Simulation summary

[HSE06] 4H-SiC, Ru interstitial defect (Ruᵢ), 4H polytype, charge +1, spin 1/2, about Cs symmetry, nucleus: Si with 4 C at 1.88 Å, 3.76 Å from the atom with the most spin (remark: the isotropic part lacks core polarization): isotropic ²⁹Si hyperfine coupling a = -26.1 MHz, axial ²⁹Si hyperfine coupling b (A∥ = a + 2b) = -2.01 MHz
[DD-PBE0 on HSE06 geometries] diamond cubic Si, Rh interstitial defect (Rhᵢ), charge +1, spin 1, about Td symmetry, nucleus: Si with 4 Si at 2.36 to 2.40 Å and 1 Rh at 2.75 Å, 2.75 Å from the atom with the most spin, mean of 6 alike (remark: rough, as it's sensitive to the k-mesh; the isotropic part lacks core polarization): isotropic ²⁹Si hyperfine coupling a = -2.52 MHz, axial ²⁹Si hyperfine coupling b (A∥ = a + 2b) = -2.42 MHz